## MgZrPbO5 in P-1
r2SCAN results
lowest optical phonon frequency at Γ (imaginary shown as negative): 87.34 1/cm
average electronic part of the relative permittivity: 4.783
polarization-averaged long-wavelength refractive index: 2.187

## AlBN2 in Pm, at 2.5 gigapascals
rev-vdW-DF2 results
lowest optical phonon frequency at Γ (imaginary shown as negative): 278.4 1/cm
average κL at 300 K: 71.55 W/m·K
directionally averaged lattice thermal conductivity at 300 K without isotope scattering: 72.37 W/m·K

## BaZnGa2Si in I-4m2
SevenNet-0 (machine-learned potential) results
lowest optical phonon frequency at Γ (imaginary shown as negative): 45.39 1/cm

## Cu2HgSiSTe2Se in Cm, [001]–[010] shear strain: +2.4%
PBEsol results
lowest optical phonon frequency at Γ (imaginary shown as negative): 23.01 1/cm

## Au2In3Sb in R3m
PBEsol results
lowest optical phonon frequency at Γ (imaginary shown as negative): 32.75 1/cm
phonon-limited basal-plane resistivity at 300 K: 17.69 μΩ cm
e-ph resistivity at 300 K (I ∥ c): 17.39 μΩ cm
electron-phonon coupling strength λ: 0.519
mean free path le of conduction electrons at 300 K: 8.286 nm

## theta-aluminium oxide in C2/m, biaxial ε∥ = -1%, (001) plane
r2SCAN results
lowest optical phonon frequency at Γ (imaginary shown as negative): 196.9 1/cm
average electronic part of the relative permittivity: 2.971
polarization-averaged long-wavelength refractive index: 1.724
experiment: unstrained Al2O3 (phase not stated): electronic permittivity 3.13 (square of refractive index); unstrained Al2O3 (sapphire, R-3c): refractive index 1.77 (visible)

## LaIrAs in I41md, +2% biaxial strain in the (100) plane, other dimensions held
r2SCAN results
lowest optical phonon frequency at Γ (imaginary shown as negative): 53.32 1/cm

## FrHO in Cmc21
PBEsol results
lowest optical phonon frequency at Γ (imaginary shown as negative): 47.41 1/cm
average electronic part of the relative permittivity: 3.416
polarization-averaged long-wavelength refractive index: 1.848

## Rb2HOBr in P21/m, -0.5% uniaxial strain along [001]
r2SCAN results
lowest optical phonon frequency at Γ (imaginary shown as negative): 37.34 1/cm
average electronic part of the relative permittivity: 2.414
polarization-averaged long-wavelength refractive index: 1.554

## Mo2Si3C5 in R3m, under biaxial strain of +2% in the (0001) plane, other dimensions fixed
PBEsol results
lowest optical phonon frequency at Γ (imaginary shown as negative): 76.16 1/cm

## LuIn2AuO6 in P-1
PBEsol results
lowest optical phonon frequency at Γ (imaginary shown as negative): 20.64 1/cm
average electronic part of the relative permittivity: 5.934
polarization-averaged long-wavelength refractive index: 2.436

## rhombohedral gadolinium oxide fluoride
MACE-MPA-0+D3(BJ) (machine-learned potential) results
lowest optical phonon frequency at Γ (imaginary shown as negative): 97.94 1/cm

## GeSn2 in P3m1, uniaxial strain ε = +3% along [0001]
SevenNet-0 (machine-learned potential) results
lowest optical phonon frequency at Γ (imaginary shown as negative): 19.33 1/cm

## LaRu2B2 in I4/mmm
PET-OMAD-S (machine-learned potential) results
lowest optical phonon frequency at Γ (imaginary shown as negative): 65.35 1/cm

## RuPt2Au in P4/mmm
PET-OMAD-S (machine-learned potential) results
lowest optical phonon frequency at Γ (imaginary shown as negative): 69.67 1/cm

## KTlBa2Br6 in R3
HSE06 results
lowest optical phonon frequency at Γ (imaginary shown as negative): 34.64 1/cm